{"compound": "3C-SiC", "space_group": "F-43m", "system": "Fe on Si's site, charge -1, 5 unpaired electrons", "method": "HSE06", "remark": "its small supercell probably lowers the symmetry", "distance between Fe and its 4 nearest C neighbours [Å]": 2.00, "Fe–C bond-stretching force constant (4 nearest C neighbours) [eV/Å²]": 9.0}